- orthorhombic rhodium silicide (Pnma), interstitial carbon diffusion, along [100], the fastest diffusion direction, p(CH4) = p(H2) = 1 bar, assuming a dilute solution and no compound formation: r2SCAN+rVV10 + harmonic transition-state theory on rescaled r2SCAN geometries and vibrations (remark: not checked against measurements) common logarithm of the permeability coefficient in atoms per metre per second at 100 °C -43.9, common logarithm of the permeability coefficient in atoms per metre per second at 400 °C -11.9, common logarithm of the permeability coefficient in atoms per metre per second at 800 °C 3.1
- Ni3Al (Pm-3m), S migration by the interstitial mechanism, under 1 bar of S2, as if the solution stayed dilute and no compound formed: PBEsol + harmonic transition-state theory on rescaled r2SCAN geometries and vibrations (remark: not checked against measurements; run without spin, though r2SCAN would give the crystal moments) common logarithm of the permeability coefficient in atoms per metre per second at 100 °C -8.3, common logarithm of the permeability coefficient in atoms per metre per second at 400 °C 3.3, common logarithm of the permeability coefficient in atoms per metre per second at 800 °C 8.8
- cubic ScAl (Pm-3m), interstitial boron diffusion, in 1 bar B2H6 + 1 bar H2, dilute limit assumed, compound phases excluded: RPBE + harmonic transition-state theory on rescaled r2SCAN geometries and vibrations (remark: not checked against measurements; the whole cell distorts at a saddle, so it may depend much on the cell's size) common logarithm of the permeability coefficient in atoms per metre per second at 100 °C 7.0
- hexagonal rhenium (P6_3/mmc), interstitial oxygen diffusion, along [001], the fastest diffusion direction, p(H2O) = p(H2) = 1 bar, assuming a dilute solution and no compound formation: r2SCAN+rVV10 + harmonic transition-state theory on rescaled r2SCAN geometries and vibrations (remark: the same calculation in r2SCAN missed its lab check on diffusivities; reaching this path from the most stable site may cost more) common logarithm of the permeability coefficient in atoms per metre per second at 100 °C -27.2, common logarithm of the permeability coefficient in atoms per metre per second at 400 °C -6.1, common logarithm of the permeability coefficient in atoms per metre per second at 800 °C 3.8
- cubic cobalt monosilicide (P2_13), interstitial phosphorus diffusion, P on the Si sublattice in equilibrium, displaced Si ejected, ambient 1 bar PH3 plus 1 bar H2, dilute-limit, compound formation neglected: r2SCAN+rVV10 + harmonic transition-state theory on rescaled r2SCAN geometries and vibrations (remark: not checked against measurements; one hop wasn't confirmed by a DFT saddle, so a barrier may be higher; reaching this path from the most stable site may cost more) common logarithm of the permeability coefficient in atoms per metre per second at 100 °C -66.2, common logarithm of the permeability coefficient in atoms per metre per second at 400 °C -26.6, common logarithm of the permeability coefficient in atoms per metre per second at 800 °C -8.1
- cubic tungsten mononitride (Pm-3m), interstitial argon diffusion, Ar on the N sublattice in equilibrium, displaced N ejected, ambient 1 bar of Ar, dilute-limit, compound formation neglected: r2SCAN + harmonic transition-state theory (remark: not checked against measurements; the lowest interstitial has a host atom off its site, which may take a high barrier to reach; in the undisturbed crystal it would dissolve less, bind to vacancies much more strongly and perhaps move faster; the small cell strains the interstitial, raising its energy; one saddle of the network is mostly a move of host atoms, with an assumed prefactor; a lower path may have been missed; reaching this path from the most stable site may cost more) common logarithm of the permeability coefficient in atoms per metre per second at 100 °C -161.6, common logarithm of the permeability coefficient in atoms per metre per second at 400 °C -82.8, common logarithm of the permeability coefficient in atoms per metre per second at 800 °C -46.3
- orthorhombic zirconium disilicide (Cmcm), interstitial fluorine diffusion, parallel to [100] (fastest direction), F2 pressure of 1 bar, dilute-solution approximation, ignoring compound precipitation: PBEsol + harmonic transition-state theory on rescaled r2SCAN geometries and vibrations (remark: not checked against measurements; beyond the dilute limit, so only a formal value) common logarithm of the permeability coefficient in atoms per metre per second at 100 °C 18.5, common logarithm of the permeability coefficient in atoms per metre per second at 400 °C 18.4
- tetragonal TiAlN2 (I4_1/amd), interstitial phosphorus diffusion, P replacing N at rest, the N atom expelled, fastest in-plane direction of (001), under 1 bar of P2 gas, ideal dilute solution, no compound phase: RPBE + harmonic transition-state theory on rescaled r2SCAN geometries and vibrations (remark: not checked against measurements; the small cell strains the interstitial, raising its energy; the small cell strains the saddle, raising its energy; one saddle of the network is mostly a move of host atoms, with an assumed prefactor) common logarithm of the permeability coefficient in atoms per metre per second at 100 °C -92.8, common logarithm of the permeability coefficient in atoms per metre per second at 400 °C -43.7, common logarithm of the permeability coefficient in atoms per metre per second at 800 °C -21.0
- Ru2Al3 (I4/mmm), B migration by the interstitial mechanism, in the fastest direction, within the (001) plane, under 1 bar each of B2H6 and H2, as if the solution stayed dilute and no compound formed: PBEsol + harmonic transition-state theory on rescaled r2SCAN geometries and vibrations (remark: not checked against measurements; beyond the dilute limit, so only a formal value) common logarithm of the permeability coefficient in atoms per metre per second at 400 °C 7.9, common logarithm of the permeability coefficient in atoms per metre per second at 800 °C 15.3
- hexagonal Ti2AlN (P6_3/mmc), interstitial boron diffusion, in the (001) plane, along the fastest direction, B2H6 and H2 at 1 bar each, hypothetical dilute solid solution with no compound phases: RPBE + harmonic transition-state theory on rescaled r2SCAN geometries and vibrations (remark: not checked against measurements; beyond the dilute limit, so only a formal value) common logarithm of the permeability coefficient in atoms per metre per second at 800 °C 18.5
- hexagonal vanadium aluminum carbide (P6_3/mmc), interstitial chlorine diffusion, in the (001) plane, along the fastest direction, HCl and H2 at 1 bar each, hypothetical dilute solid solution with no compound phases: RPBE + harmonic transition-state theory on rescaled r2SCAN geometries and vibrations (remark: not checked against measurements; one saddle of the network is mostly a move of host atoms, with an assumed prefactor) common logarithm of the permeability coefficient in atoms per metre per second at 100 °C -64.7, common logarithm of the permeability coefficient in atoms per metre per second at 400 °C -28.3, common logarithm of the permeability coefficient in atoms per metre per second at 800 °C -11.4
- cubic iron (Im-3m), interstitial chlorine diffusion, FM order, HCl/H2 atmosphere with 1 bar of each gas, extrapolated from the dilute limit with compound formation suppressed: r2SCAN + harmonic transition-state theory on rescaled RPBE geometries and vibrations (remark: not checked against measurements; the small cell strains the interstitial, raising its energy; the small cell strains the saddle, raising its energy; this functional tends to overestimate metals' moments) common logarithm of the permeability coefficient in atoms per metre per second at 100 °C -52.8, common logarithm of the permeability coefficient in atoms per metre per second at 400 °C -21.8, common logarithm of the permeability coefficient in atoms per metre per second at 800 °C -7.2
- cubic cobalt aluminide (Pm-3m), interstitial phosphorus diffusion, p(P2) = 1 bar, dilute-solution approximation, compound formation neglected: r2SCAN+rVV10 + harmonic transition-state theory on rescaled r2SCAN geometries and vibrations (remark: not checked against measurements; run without spin, though r2SCAN would give the crystal moments; the small cell strains the interstitial, raising its energy; the small cell strains the saddle, raising its energy) common logarithm of the permeability coefficient in atoms per metre per second at 100 °C -56.5, common logarithm of the permeability coefficient in atoms per metre per second at 400 °C -23.5, common logarithm of the permeability coefficient in atoms per metre per second at 800 °C -8.2
- cubic tantalum (Im-3m), interstitial sulfur diffusion, p(S2) = 1 bar, dilute-solution approximation, compound formation neglected: PBEsol + harmonic transition-state theory on rescaled r2SCAN geometries and vibrations (remark: not checked against measurements; beyond the dilute limit, so only a formal value) common logarithm of the permeability coefficient in atoms per metre per second at 100 °C 13.5, common logarithm of the permeability coefficient in atoms per metre per second at 400 °C 15.1, common logarithm of the permeability coefficient in atoms per metre per second at 800 °C 16.0
- tetragonal tungsten disilicide (I4/mmm), interstitial hydrogen diffusion, tunnelling ignored, direction of most rapid transport, along the (001) planes, exposed to 1 bar of H2 gas, dilute limit assumed, formation of compounds disregarded: r2SCAN+rVV10 + harmonic transition-state theory on rescaled r2SCAN geometries and vibrations (remark: not checked against measurements) common logarithm of the permeability coefficient in atoms per metre per second at 100 °C -5.0, common logarithm of the permeability coefficient in atoms per metre per second at 400 °C 5.9, common logarithm of the permeability coefficient in atoms per metre per second at 800 °C 10.9
- orthorhombic dimolybdenum carbide (Pbcn), interstitial nitrogen diffusion, in its stable configuration N displaces C and occupies its site, along [001], where diffusion is fastest, N2 pressure of 1 bar, dilute limit assumed, compound formation neglected: r2SCAN+rVV10 + harmonic transition-state theory on rescaled r2SCAN geometries and vibrations (remark: not checked against measurements; the lowest interstitial has a host atom off its site, which may take a high barrier to reach; in the undisturbed crystal it would dissolve less, bind to vacancies more strongly and perhaps move faster; one saddle of the network is mostly a move of host atoms, with an assumed prefactor; reaching this path from the most stable site may cost more) common logarithm of the permeability coefficient in atoms per metre per second at 100 °C -9.7, common logarithm of the permeability coefficient in atoms per metre per second at 400 °C 2.6, common logarithm of the permeability coefficient in atoms per metre per second at 800 °C 8.4
- cubic hafnium nitride (Fm-3m), interstitial phosphorus diffusion, ground state P on a N site with the N atom pushed out, 1 bar P2, dilute limit, no compound formation: RPBE + harmonic transition-state theory on rescaled r2SCAN geometries and vibrations (remark: not checked against measurements; the small cell strains the interstitial, raising its energy; the small cell strains the saddle, raising its energy) common logarithm of the permeability coefficient in atoms per metre per second at 100 °C -92.0, common logarithm of the permeability coefficient in atoms per metre per second at 400 °C -43.0, common logarithm of the permeability coefficient in atoms per metre per second at 800 °C -20.2
- Ta2C (P-3m1), B migration by the interstitial mechanism, in the fastest direction, within the (001) plane, under 1 bar each of B2H6 and H2, as if the solution stayed dilute and no compound formed: r2SCAN+rVV10 + harmonic transition-state theory on rescaled r2SCAN geometries and vibrations (remark: not checked against measurements; one saddle of the network is mostly a move of host atoms, with an assumed prefactor; a lower path may have been missed; beyond the dilute limit, so only a formal value) common logarithm of the permeability coefficient in atoms per metre per second at 100 °C -24.8, common logarithm of the permeability coefficient in atoms per metre per second at 400 °C -1.3, common logarithm of the permeability coefficient in atoms per metre per second at 800 °C 9.7
- cubic rhodium aluminide (Pm-3m), interstitial bromine diffusion, in 1 bar HBr + 1 bar H2, dilute limit assumed, compound phases excluded: r2SCAN+rVV10 + harmonic transition-state theory on rescaled r2SCAN geometries and vibrations (remark: not checked against measurements; the small cell strains the interstitial, raising its energy; the small cell strains the saddle, raising its energy) common logarithm of the permeability coefficient in atoms per metre per second at 100 °C -127.7, common logarithm of the permeability coefficient in atoms per metre per second at 400 °C -63.2, common logarithm of the permeability coefficient in atoms per metre per second at 800 °C -33.3
- hexagonal osmium (P6_3/mmc), interstitial fluorine diffusion, along [001], the fastest diffusion direction, p(HF) = p(H2) = 1 bar, assuming a dilute solution and no compound formation: r2SCAN + harmonic transition-state theory (remark: not checked against measurements; reaching this path from the most stable site may cost more) common logarithm of the permeability coefficient in atoms per metre per second at 100 °C -101.4, common logarithm of the permeability coefficient in atoms per metre per second at 400 °C -48.3, common logarithm of the permeability coefficient in atoms per metre per second at 800 °C -23.5
- tetragonal Nb4N3 (I4/mmm), interstitial hydrogen diffusion, tunnelling ignored, direction of most rapid transport, along the (001) planes, exposed to 1 bar of H2 gas, dilute limit assumed, formation of compounds disregarded: RPBE + harmonic transition-state theory on rescaled r2SCAN geometries and vibrations (remark: not checked against measurements; a lower path may have been missed) common logarithm of the permeability coefficient in atoms per metre per second at 800 °C 6.4
- MoSi2 (I4/mmm), B migration by the interstitial mechanism, in the fastest direction, along [001], under 1 bar each of B2H6 and H2, as if the solution stayed dilute and no compound formed: r2SCAN + harmonic transition-state theory (remark: not checked against measurements) common logarithm of the permeability coefficient in atoms per metre per second at 100 °C -32.0, common logarithm of the permeability coefficient in atoms per metre per second at 400 °C -5.3, common logarithm of the permeability coefficient in atoms per metre per second at 800 °C 7.2
- cubic nickel disilicide (Fm-3m), interstitial oxygen diffusion, p(O2) = 1 bar, dilute-solution approximation, compound formation neglected: RPBE + harmonic transition-state theory on rescaled r2SCAN geometries and vibrations (remark: not checked against measurements; beyond the dilute limit, so only a formal value) common logarithm of the permeability coefficient in atoms per metre per second at 100 °C 15.3, common logarithm of the permeability coefficient in atoms per metre per second at 400 °C 16.6, common logarithm of the permeability coefficient in atoms per metre per second at 800 °C 17.3
- tetragonal ruthenium dioxide (P4_2/mnm), interstitial helium diffusion, [001] direction (fastest transport), He partial pressure 1 bar, extrapolated from infinite dilution, compounds not considered: RPBE + harmonic transition-state theory on rescaled r2SCAN geometries and vibrations (remark: not checked against measurements; run without spin, though r2SCAN would give the crystal moments; rough, as the barrier is comparable to kT) common logarithm of the permeability coefficient in atoms per metre per second at 100 °C -17.1, common logarithm of the permeability coefficient in atoms per metre per second at 400 °C -2.4, common logarithm of the permeability coefficient in atoms per metre per second at 800 °C 4.3